DFT results

compound & case & theory & EA [eV] \\
\hline
MoWS$_{4}$ & sheet, +0.75% in-plane uniaxial strain perpendicular to the shortest lattice vector & GGA-PBE & 4.18 \\
GaSe & sheet, fixed GaTe cell & HSE03 & 5.14 \\